Simulation summary

crystal; symmetry; system; method; remark; result
tungsten triselenide (WSe3); P4/ncc; -; rev-vdW-DF2; -; theoretical band gap 0.50 eV
TaZr2HfSe8; R3m; at a pressure of 4 GPa; DFT-PBE; -; theoretical band gap 0.00 eV
Hf2CaBaO6; P4/mmm; at the lattice parameters of BaPbHf2O6; HSE06@PBE; -; theoretical smallest direct gap 5.749 eV
Cs2SnBr3I3; R3m; -2% biaxial strain in the (11-20) plane; PET-MAD-S 1.6 (machine-learned potential); -; volume 40.2 Å³ per atom
ZnMgGe2O6; Pmc21; -; DFT-r2SCAN; doubtful: it includes the strain energy of another functional's geometry; formation energy -2.00 eV per atom
lutetium orthoniobate (LuNbO4); P-4m2; at a pressure of 10 GPa; PET-OMat-S (machine-learned potential); -; volume 10.8 Å³ per atom
ZnSnCdO3; Pmm2; -; DFT-r2SCAN; -; hole mass (harmonic mean over directions) 1.032 m_e
Co5Ir5Ru2; P3m1; under biaxial strain of +3% in the (10-10) plane; DFT-PBEsol; -; "lattice constant c 25.46 Å; density 15.39 g/cm³; mean distance to the nearest neighbour 2.568 Å; shortest distance from Co to its first shell of neighbours 2.487 Å; longest distance from Co to its first shell of neighbours 2.737 Å; strain normal to the (10-10) plane -1.853 %"
In3NPAs; Imm2; -; DFT-r2SCAN; -; theoretical band gap 0.00 eV
Al2Sc5N7; C2/m; -; SevenNet-l3i5 (machine-learned potential); without LO-TO splitting; highest zone-center phonon frequency 682 cm⁻¹
SrMgFeH6; F-43m; -; DFT-PBEsol; without LO-TO splitting; highest zone-center phonon frequency 1752 cm⁻¹
Cd4SnS6; Cc; -; DFT (LDA); -; hole mass (harmonic mean over directions) 0.474 m_e
rock-salt zinc monoxide; -; under biaxial strain of +0.5% in the (001) plane; DFT (LDA); -; lowest optical phonon at the zone centre (negative if imaginary) 227.1 cm⁻¹
SnZr3Hf4; Pmm2; uniaxial [010] strain of -1%; MACE-MPA-0 (machine-learned potential); -; volume 22.5 Å³ per atom
tetragonal perovskite lead(II) titanate; -; -; DFT-PBE; doubtful: it relaxed to a cell whose proportions differ from the given one's by over 8%; mean electron effective mass 1.03 electron masses
SrZn2P2; P-3m1; +4.5% shear strain between [11-20] and [0001]; PET-MAD-S 1.6 (machine-learned potential); -; lowest optical phonon at the zone centre (negative if imaginary) 91.99 cm⁻¹